DFT results

| Formula | System | Theory | Remark | Isotropic ¹⁷O hyperfine coupling [MHz] | Principal ¹⁷O hyperfine value (smallest in size) [MHz] | Principal ¹⁷O hyperfine value (middle in size) [MHz] | Principal ¹⁷O hyperfine value (largest in size) [MHz] |
|---|---|---|---|---|---|---|---|
| indium gallium oxide (amorphous, 1 In per 1 Ga) | O atom (neighbours Ga at 1.91 Å (which has 4 O), In at 2.05 Å (4 O), In at 2.19 Å (5 O); 3.4 Å from the defect) at an O vacancy with one H 3.4 Å away (charge 0; as H on metal; the missing O was bonded to 3 In and 1 Ga; the metals nearest to the vacant site are In at 1.6 Å, Ga at 2.2 Å, In at 2.3 Å, In at 3.3 Å and Ga at 3.6 Å) | r²SCAN | not checked against measurements; a learned potential made the glass; this form is never the stable one in HSE06 | -37.1 | -25.3 | -25.6 | -60.6 |
| indium gallium oxide (amorphous, 1 In per 5 Ga) | O atom (neighbours Ga at 1.85 Å (which has 4 O), Ga at 1.88 Å (3 O), Ga at 1.90 Å (5 O); 2.54 Å from the defect) at an O vacancy holding one H (charge 0; as H on metal; the missing O was bonded to 4 Ga; nearest metals Ga at 1.9 Å, Ga at 2.1 Å, Ga at 2.5 Å, Ga at 2.5 Å and Ga at 2.6 Å) | r²SCAN | not checked against measurements; a learned potential made the glass; it may ionize in a larger cell; this form is never the stable one in HSE06 | -87.0 | -80.0 | -80.0 | -102 |